Computed values

| crystal | space group | case | functional | remark | result |
|---|---|---|---|---|---|
| neutral Rb atom interacting with a neutral Sn atom in vacuum | - | lowest-lying state found, unrestricted orbitals | scalar-relativistic r2SCAN | - | N_α − N_β at R = 0.3 Å 3; N_α − N_β at R = 0.35 Å 3; N_α − N_β at R = 0.4 Å 3; N_α − N_β at R = 0.45 Å 5; N_α − N_β at R = 0.5 Å 3; N_α − N_β at R = 0.6 Å 5 |
| wurtzite GaN with Sc on 37.5% of the cation sites | - | stress-free, one quasi-random Ga30Sc18N48 cell, single domain | HSE06 | not checked against measurements | second-order elastic constant C11 286 GPa; second-order elastic constant C12 138 GPa; second-order elastic constant C13 125 GPa; second-order elastic constant C33 224 GPa; second-order elastic constant C44 80 GPa |
| AlN | #186 | ordered alloy with scandium at a site fraction x = 1/2 on the aluminum sublattice, wurtzite-type, uncharged AlScN2 cell in space group P3m1 with full (0001) monolayers of Sc | PBEsol | - | average lattice parameter a referred to the host unit cell 3.327 Å; mean cell parameter c, normalised to the host cell 5.103 Å |
| substitutional N at the O site in a-InGaZnO with In:Ga:Zn = 1:1:2 | - | O site, original bond lengths 1.90 Å (Ga), 2.08 Å (Zn), 2.09 Å (In), 2.25 Å (Zn) | DD-PBE0 | a learned potential made the glass; not checked against measurements, and a related check on crystals missed; one site in one model | E_CBM - E(+1/-1) 1.93 eV; E(+1/-1) - E_VBM 1.53 eV |
| neutral C atom interacting with a neutral Mg atom in vacuum | - | lowest-lying state found, unrestricted orbitals | scalar-relativistic r2SCAN | - | N_α − N_β at R = 1.3 Å 2 |
| the Σ9 (111)/(-1-15)[1-10] asymmetric tilt grain boundary in rock-salt HfN | - | - | PBEsol | not checked against measurements; a lower structure may exist | ideal work of separation 3.15 J/m^2 |
| PtSi | #62 | Pt_Si | RPBE + dilute-defect thermodynamics | not checked against measurements; the crystal distorts easily, so it may depend on the cell | effective defect formation energy in the stoichiometric compound at low temperature 1.51 eV |
| α-cristobalite SiO2(101) surface with 4.9 single silanol groups per nm² | - | band of the O-H stretch of weakly hydrogen-bonded OH bonded to Si (one mode per cell) at the reacting site before the step O-H* + SiH3(NiPr2) → O-SiH3* + HNiPr2, 1.6 nm² surface cell | PBEsol | - | average bond length for the stretching mode 0.985 Å |
| single Cu adatom on a 1-ML pseudomorphic Co overlayer on Ru(0001) | - | - | PBEsol | not checked against measurements; the added element's arrangement is assumed | activation energy for adatom hopping along the easiest direction 0.096 eV |
| β-Ga2O3 | #12 | N_i, charge +1, spin 1, about Cs symmetry, nucleus: Ga with 5 O at 1.91 to 2.09 Å and 1 N at 2.04 Å, 2.04 Å from the atom with the most spin, mean of 2 alike | PBEsol on HSE06 geometries | - | net spin within the atom's Voronoi cell 0.041 electrons |
| wurtzite Al0.67Sc0.33N with La on 16.7% of the cation sites | - | (0001) film at -2% biaxial strain, one quasi-random Al24Sc16La8N48 cell, single domain | r2SCAN+rVV10 | - | e33 (clamped-ion) -0.70 C/m²; relaxed-ion minus clamped-ion piezoelectric constant e33 2.34 C/m²; frozen-ion elastic constant C33 344 GPa |
| heavily doped GaAs (F-43m) with 3.12% substitution of Ga by Si ([Si] = 6.9×10²⁰ cm⁻³) | - | neutral dopants arranged periodically, fixed undoped r2SCAN cell, without spin-orbit interaction | LAK on r2SCAN geometries | the same calculation in HSE06 missed its lab check | rigid-band blue shift of the absorption edge of the undoped host at the same electron density 0.644 eV; rigid-band electron optical effective mass of the undoped host at equal carrier density 0.212 m_0; unscreened plasma energy of the undoped host in the rigid-band approximation at the same electron concentration 2.11 eV |